triclinic Na₂CrSnBr₆ (space group P1, No. 1) | r2SCAN+U+rVV10 | mean electron effective mass 4.80 m_e
Cs2K3NaCl6 (space group C2/m) | r2SCAN+rVV10 | mean electron effective mass 0.44 m_e
tetragonal ordered PtSe₀.₂₅S₀.₇₅ (space group P4̄m2, No. 115) | DFT (r2SCAN) | mean electron effective mass 0.95 m_e
orthorhombic GaPSe₄ (space group C222₁, No. 20) | r2SCAN+rVV10 | mean electron effective mass 0.70 m_e
monoclinic BaHgMnBr₄ (space group P2₁/m, No. 11) | r2SCAN+U+rVV10 | mean electron effective mass 1.90 m_e
monoclinic C₁₂H₁₃Br₂OP (space group Cc, No. 9) | r2SCAN+rVV10 | mean electron effective mass 6.60 m_e
monoclinic PbTiO₃ (space group P2₁/c, No. 14) | DFT (r2SCAN) | mean electron effective mass 0.99 m_e
ThOTe (space group P4/nmm) | DFT (r2SCAN) | mean electron effective mass 0.49 m_e
tetragonal LiBe₂AlS₄ (space group I4̄2m, No. 121) | DFT (r2SCAN) | mean electron effective mass 0.43 m_e
CoMn2O6 (space group Cmce) | r2SCAN+U+rVV10 | mean electron effective mass 1.50 m_e
monoclinic EuSnI₄ (space group P2/m, No. 10) | r2SCAN+rVV10 | mean electron effective mass 0.59 m_e
PrNdCl6 (space group P-6) | r2SCAN+rVV10 | mean electron effective mass 1.20 m_e
rhombohedral NaHoS₂ (space group R3̄m, No. 166) | DFT (r2SCAN) | mean electron effective mass 0.54 m_e
trigonal In₃SeCl₇ (space group P3m1, No. 156) | r2SCAN+rVV10 | mean electron effective mass 0.43 m_e
triclinic C₁₈H₁₀N₂O (space group P1̄, No. 2) | r2SCAN+rVV10 | mean electron effective mass 6.70 m_e
Rb2Y2UTe6 (space group C2/m) | r2SCAN+rVV10 | mean electron effective mass 5.10 m_e
orthorhombic MgZr₂O₅ (space group Cmcm, No. 63) | DFT (r2SCAN) | mean electron effective mass 1.70 m_e
triclinic C₅H₉N₉O₂S (space group P1̄, No. 2) | r2SCAN+rVV10 | mean electron effective mass 4.50 m_e
monoclinic Na₂MgSn₂Se₆ (space group C2/m, No. 12) | r2SCAN+rVV10 | mean electron effective mass 0.62 m_e
KPdPaSe3 (space group Cmcm) | r2SCAN+rVV10 | mean electron effective mass 12.00 m_e
rhombohedral SrTaF₆ (space group R3̄m, No. 166) | DFT (r2SCAN) | mean electron effective mass 15.00 m_e
orthorhombic C₇H₆AgNO₂ (space group Pna2₁, No. 33) | r2SCAN+rVV10 | mean electron effective mass 9.70 m_e
Tl3SmBi2Se6 (space group C2/m) | r2SCAN+rVV10 | mean electron effective mass 0.24 m_e
orthorhombic ordered InBr₀.₅Cl₀.₅ (space group Amm2, No. 38) | r2SCAN+rVV10 | mean electron effective mass 0.26 m_e